DFT results

## tetragonal CaSi2, La_Ca, 1 in every 10 substituted
PBEsol results
substitution energy E_sub: -0.93 eV

## Pb2AuI7 (P-1), (100) surface, 4.3 Å film
r2SCAN+SOC results
remark: doubtful: it includes the strain energy of another functional's geometry
E_surf: 0.08 J/m2

## InAl3AsSb3 (Cm, no. 8), (010)-oriented surface, d_slab = 6.5 Å
HSEsol results
theoretical minimum direct band gap: 0.748 eV

## Sr2MgIr3Sb4 (P-4m2), neutral Sb-on-Ir antisite (4-fold site), 30-atom cell, from the pure elements
HSE06 results
remark: doubtful: it includes the strain energy of another functional's geometry
ΔEf: 0.07 eV